DFT results

Task: estimate the PBEsol result for H<sub>6</sub>LiNi<sub>2</sub>Zr (P4/mmm).
Answer: calculated E<sub>g</sub> 0.00 eV